formula & symmetry & functional & volume [Å³/atom] \\
\hline
ScPd₅ & P6̄2m & r2SCAN & 15.5 \\
Sc₂CuSn₆ & Cmmm & r2SCAN & 23.0 \\